[ωB97M-V//ωB97X-D3(BJ)] the gas-phase dissociation SbCl5⁻ → SbCl4 + Cl⁻ (remark: not checked against measurements): dissociation energy D_0 = 2.42 eV
[r2SCAN meta-GGA] amorphous In-Ga-Zn oxide (In:Ga:Zn = 1:2:1), O atom (bonded to 3 Ga; 3.87 Å from the defect) at an O vacancy holding two H (charge +2; as one H on metal and a hydroxyl; the missing O was bonded to 1 Ga and 3 Zn; nearest metals Zn at 1.8 Å, Zn at 1.9 Å, Zn at 2.1 Å, Ga at 2.4 Å and In at 3.4 Å) (remark: such values missed their lab check; a learned potential made the glass): C_Q (e²qQ/h) of ¹⁷O = 6.26 MHz, asymmetry parameter η of the electric field gradient tensor = 0.37
[rev-vdW-DF2] adsorbed Mo(CH2CHCHCH2) on Mo(110): longest C–H bond in the adsorbed species = 1.15 angstrom
[r2SCAN on r2SCAN+rVV10 geometries] dehydrated a-SiO2 surface carrying free OH groups (1.4 per nm²) alongside strained, exposed Si atoms, C atom (in C4H10O3P; bonded to 2 H and 2 C; C-C 1.52 to 1.53 Å) of reacted BuPO3H2 (split into C4H10O3P (on Si) and H (on O)), coverage 0.69 per nm² (remark: one small patch, and a learned potential made the glass; the surface is metastable, as it has a lower form; other products may be lower): initial-state Bader charge of C (no core hole) = 0.07 e, atoms-in-molecules (AIM) charge on C with the core vacancy present and its charge counted = -1.07 e, increase in the adsorbate's Bader electron population with the core hole (an overestimate of the charge transfer) = 0.06
[RPBE ΔSCF on r2SCAN+rVV10 geometries] bare, unpassivated (110) RuAl, O atom (bonded to C and Ti) of intact adsorbed Ti(OMe)4, coverage 1.00 per nm² (remark: not checked against measurements): core-level O 1s binding-energy shift (relative to O bonded to C and Ti in gaseous Ti(OMe)4, after adding the adsorbate-free surface's work function) = -1.27 eV
[rev-vdW-DF2//r2SCAN+rVV10] otherwise H-saturated Si(001)(2×1), reaction F* + H* → HF(g) (recombinative desorption) at neighbouring atoms of two dimers in one row (Ge-F and Ge-H), 2.36 nm² cell (remark: r2SCAN+rVV10 missed its lab check on barriers; a state with two lone dangling bonds may have a lower, spin-polarized form): forward activation energy = 1.63 eV, reverse barrier from the adsorbed products = 0.18 eV, effective energy barrier including the desorption step (largest climb from any state to any later state) = 1.89 eV
[ωB97M-V//ωB97X-D3(BJ)] gaseous TaCl4(OiPr), name: tetrachloro(isopropoxo)tantalum: Ta 5d character of the added electron's orbital in the geometry-optimised anion = 69 %, Cl 3p character of the added electron's orbital in the geometry-optimised anion = 24 %, excess-electron MO fraction outside the free atoms' occupied AO shells (optimized anion) = 8 %, root-mean-square radius of the excess electron's orbital at the optimized anion geometry = 1.7 angstrom
[r2SCAN meta-GGA] a-InGaZnO4 model prepared by cooling at 3 K/ps, O atom (bonded to 3 In and 1 Zn; 3.40 Å from the defect) at interstitial H (charge -1; as a hydroxyl; nearest metals In at 2.5 Å, In at 2.5 Å, In at 2.7 Å, Zn at 2.8 Å and Zn at 2.8 Å) (remark: not checked against measurements; a learned potential made the glass; it may ionize in a larger cell; metals trap two of the electrons, and in HSE06 such forms are almost never as stable as charge +1; includes a lasting rearrangement of the glass; without the cell's charged background, about 0.2 eV higher per unit of positive charge; with the core hole its sign may differ): initial-state contribution to the O 1s binding energy shift from the average over O atoms in the defect-free film = 0.15 eV, initial-state O 1s core-level binding energy shift relative to the same atom in the defect-free structure = 0.30 eV